GGA-PBEsol predicts that Ta4AlGe (I422, No. 97) has a phonon-limited resistivity at 300 K of 49.3 μΩ cm.

LAK gives Rb2KInI2Br2 (P2/m) an energy of mixing from Rb2KInBr4 and Rb2KInI4 in the P2/m structure of 21.37 meV/atom.